Calculated properties

AlInS<sub>3</sub> monolayer, α-In<sub>2</sub>Se<sub>3</sub> structure, sulfur-aluminum-sulfur-indium-sulfur from the bottom, reversed form, fourfold metal above, in the cell of the polar form with fourfold metal below
functional: r2SCAN+rVV10
remark: not checked against measurements
valence-band maximum (VBM) at K vs. vacuum above the slab: -5.806 eV
conduction band minimum at Γ relative to the top vacuum level: -3.711 eV

AlGaSe<sub>3</sub> monolayer, α-In<sub>2</sub>Se<sub>3</sub> structure, selenium-aluminum-selenium-gallium-selenium from the bottom, reversed form, fourfold metal above, in the cell of the polar form with fourfold metal below
functional: r2SCAN+rVV10
remark: not checked against measurements
VBM vs. upper vacuum level (at 0.24 of Γ→M): -5.118 eV
conduction band minimum at Γ relative to the top vacuum level: -3.485 eV

bilayer of CdI<sub>2</sub>-type ZnCl<sub>2</sub> on HfS<sub>2</sub> with parallel layers in AbC/AbC stacking, registry given bottom first, anions in caps, strained to a shared lattice constant a
functional: r2SCAN+rVV10
remark: not checked against measurements
zone-center VBM energy with the top-side vacuum level set to zero: -6.567 eV
wavefunction weight on layer 1 from the bottom at the valence band edge E<sub>v</sub>: 100 %
wavefunction weight on layer 2 from the bottom at the valence band edge E<sub>v</sub>: 0.00 %
conduction band minimum at M relative to the top vacuum level: -5.094 eV
wavefunction weight on layer 1 from the bottom at the conduction band edge E<sub>c</sub>: 100 %
wavefunction weight on layer 2 from the bottom at the conduction band edge E<sub>c</sub>: 0.00 %

monolayer PtSe2 on a polar monolayer of CuBiP2S6, √3×√3 on 1×1 cells, rotated by 30°, the polar layer strained to fit, the polar layer's dipole towards PtSe2, which lies on its side with the Cu
functional: HSE06 on r2SCAN+rVV10 geometries
remark: not checked against measurements
valence band maximum relative to the vacuum above (at 0.24 of the way from Γ to K in the supercell's folded zone): -6.103 eV
wavefunction weight on layer 1 from the bottom at the valence band edge E<sub>v</sub>: 20 %
wavefunction weight on layer 2 from the bottom at the valence band edge E<sub>v</sub>: 80 %
conduction band minimum relative to the vacuum above (at 0.71 of the way from Γ to K in the supercell's folded zone): -4.162 eV
wavefunction weight on layer 1 from the bottom at the conduction band edge E<sub>c</sub>: 6 %
wavefunction weight on layer 2 from the bottom at the conduction band edge E<sub>c</sub>: 94 %